Computed values

At the r²SCAN with HSE06 band edges level, a N_{O} center in monoclinic silver monofluorophosphate (C2/c) (site 8f at 0.18 0.34 0.32) (remark: further charges may be stable) shows a number of unpaired spins in charge state 0 of 1 and a number of unpaired spins in charge state -1 of 0.00.
At the r²SCAN+rVV10 with HSE06 band edges level, Pb on Se's site in rock-salt PbSe (Fm-3m) (remark: further charges may be stable) shows a number of unpaired spins in charge state +4 of 0.00, a number of unpaired spins in charge state 0 of 2, a number of unpaired spins in charge state -1 of 1 and a number of unpaired spins in charge state -2 of 0.00.
According to r²SCAN+rVV10 with HSE06 band edges, Ga vacancy in Ga2AlSb3 (I-4m2) has a number of unpaired spins in charge state -1 of 0.00, a number of unpaired spins in charge state -2 of 1 and a number of unpaired spins in charge state -3 of 0.00.
According to r²SCAN with HSE06 band edges, a Mg_{Al} center in rhombohedral Sr₆ScAl(BO₃)₆ (R3̄) (remark: further charges may be stable) has a number of unpaired spins in charge state 0 of 1 and a number of unpaired spins in charge state -1 of 0.00.
According to r²SCAN with HSE06 band edges, a N_{O} center in triclinic Ca₅Ge₃O₁₁ (P1̄) (site 2i at 0.37 0.34 0.42) has a number of unpaired spins in charge state +1 of 0.00, a number of unpaired spins in charge state 0 of 1 and a number of unpaired spins in charge state -1 of 0.00.
According to r²SCAN with HSE06 band edges, a Snᵢ center in LiNbO3-type magnesium metastannate (remark: further charges may be stable) has a number of unpaired spins in charge state +4 of 0.00 and a number of unpaired spins in charge state +3 of 1.
According to r²SCAN+rVV10 with HSE06 band edges, a Mg_{Ga} center in tetragonal AgCd₂GaSe₄ (I4̄2m) (remark: further charges may be stable) has a number of unpaired spins in charge state 0 of 1 and a number of unpaired spins in charge state -1 of 0.00.
According to r²SCAN with HSE06 band edges, a P_{Ga} center in chalcopyrite Ga₂AsP has a number of unpaired spins in charge state +2 of 0.00, a number of unpaired spins in charge state +1 of 1, a number of unpaired spins in charge state 0 of 0.00, a number of unpaired spins in charge state -1 of 1 and a number of unpaired spins in charge state -2 of 0.00.
At the r²SCAN+rVV10 with HSE06 band edges level, a V_{Te} center in monoclinic Cu₂ZrTe₃ (C2/m) (site 4i at 0.42 0 0.64) (remark: further charges may be stable) shows a number of unpaired spins in charge state +2 of 0.00 and a number of unpaired spins in charge state +1 of 1.
According to r²SCAN with HSE06 band edges, a Mg_{Al} center in triclinic BaAl₂(P₂O₇)₂ (P1̄) (remark: further charges may be stable) has a number of unpaired spins in charge state 0 of 1 and a number of unpaired spins in charge state -1 of 0.00.
According to r²SCAN with HSE06 band edges, a Fᵢ center in monoclinic YSnF₇ (P2₁/c) has a number of unpaired spins in charge state +1 of 0.00, a number of unpaired spins in charge state 0 of 1 and a number of unpaired spins in charge state -1 of 0.00.
At the r²SCAN with HSE06 band edges level, interstitial B in Ag2GaBO4 (I-4) (remark: further charges may be stable) shows a number of unpaired spins in charge state +3 of 0.00, a number of unpaired spins in charge state +2 of 1 and a number of unpaired spins in charge state +1 of 0.00.
According to r²SCAN+rVV10 with HSE06 band edges, interstitial Sb in InAlSb2 (R3m) has a number of unpaired spins in charge state +1 of 0.00, a number of unpaired spins in charge state 0 of 1 and a number of unpaired spins in charge state -1 of 0.00.
At the r²SCAN with HSE06 band edges level, an Oᵢ center in columbite magnesium niobate shows a number of unpaired spins in charge state +3 of 1, a number of unpaired spins in charge state +2 of 0.00, a number of unpaired spins in charge state +1 of 1, a number of unpaired spins in charge state 0 of 0.00 and a number of unpaired spins in charge state -2 of 0.00.
According to r²SCAN with HSE06 band edges, a Na_{Ga} center in orthorhombic sodium gallate (Pna2₁) has a number of unpaired spins in charge state -1 of 1 and a number of unpaired spins in charge state -2 of 0.00.
At the r²SCAN with HSE06 band edges level, a V_{Ge} center in trigonal BaCu₂GeS₄ (P3₁21) (remark: further charges may be stable) shows a number of unpaired spins in charge state +1 of 1, a number of unpaired spins in charge state 0 of 0.00, a number of unpaired spins in charge state -2 of 0.00, a number of unpaired spins in charge state -3 of 1 and a number of unpaired spins in charge state -4 of 0.00.
According to r²SCAN with HSE06 band edges, a v_{O} center in orthorhombic NbVO₅ (Pnma) (site 4a at 0 0 0) (remark: further charges may be stable; The perfect crystal gains by a distortion that a defect or a carrier set off in another calculation, so it is probably unstable at 0 K, and these numbers are for the undistorted form) has a number of unpaired spins in charge state +2 of 0.00 and a number of unpaired spins in charge state +1 of 1.
At the r²SCAN with HSE06 band edges level, a V_{O} center in tetragonal AgMgAsO₄ (I4̄) (remark: further charges may be stable) shows a number of unpaired spins in charge state +1 of 1 and a number of unpaired spins in charge state 0 of 0.00.
According to r²SCAN with HSE06 band edges, a N_{O} center in fergusonite terbium tantalate (site 8f at 0.24 0.47 0.21) has a number of unpaired spins in charge state +3 of 0.00, a number of unpaired spins in charge state +2 of 1, a number of unpaired spins in charge state +1 of 0.00, a number of unpaired spins in charge state 0 of 1 and a number of unpaired spins in charge state -1 of 0.00.
At the r²SCAN with HSE06 band edges level, a F_{O} center in monoclinic AgAuO₂ (P2₁/c) shows a number of unpaired spins in charge state +1 of 0.00, a number of unpaired spins in charge state 0 of 1 and a number of unpaired spins in charge state -1 of 0.00.
According to r²SCAN+rVV10 with HSE06 band edges, a Cu_{Si} center in hexagonal La₃CuSiSe₇ (P6₃) (remark: further charges may be stable) has a number of unpaired spins in charge state 0 of 1, a number of unpaired spins in charge state -1 of 2, a number of unpaired spins in charge state -2 of 1 and a number of unpaired spins in charge state -3 of 0.00.
At the r²SCAN+rVV10 with HSE06 band edges level, a Ge_{P} center in orthorhombic silicon phosphide (Cmc2₁) (site 4a at 0 0.0 0.64) shows a number of unpaired spins in charge state 0 of 1 and a number of unpaired spins in charge state -1 of 0.00.
According to r²SCAN with HSE06 band edges, a P_{C} center in rhombohedral boron carbide (site 3a at 0 0 0) has a number of unpaired spins in charge state +1 of 0.00 and a number of unpaired spins in charge state 0 of 1.
At the r²SCAN with HSE06 band edges level, a N_{Ga} center in monoclinic GaAl₂N₃ (Cc) shows a number of unpaired spins in charge state +2 of 0.00, a number of unpaired spins in charge state +1 of 1, a number of unpaired spins in charge state 0 of 0.00, a number of unpaired spins in charge state -1 of 1 and a number of unpaired spins in charge state -2 of 0.00.